DFT results

crystal  symmetry  system  method  ionization potential (IP) [eV]
(510) antimony pentafluoride surface  C2/c  top layer F (out of 5 F), then 2 F (out of 5 F), 3 F (out of 5 F), 2 Sb, 4 F (out of 5 F) and 5 F, from the bulk band edges  r²SCAN+rVV10  10.99
CaSiP2  I-42d  (101) surface, ending in half a plane of P over Ca, from the bulk band edges  HSE06  4.47
(011) silver metasilicate surface  P212121  top layer half a plane of Ag, then Ag, from the bulk band edges  r²SCAN  5.43
RbInS2  C2/c  (001) surface, ending in S over Rb, from the bulk band edges  r²SCAN+rVV10  5.71
Ba2BiAlS5  Cmc21  (010) surface, ending in S over Bi, from the bulk band edges  HSE06  5.86
(001) Sr4MoO6 surface  C2/c  top layer Sr, then 2 O, from the bulk band edges  r²SCAN+U  3.02
NiHfF6  Fm-3m  (100) surface, ending in half a plane of F over NiHfF4, from the bulk band edges  HSE06  9.96
Sr2CoF6  P21/c  (001) surface, ending in F over Sr2F2, from the bulk band edges  HSE06  7.20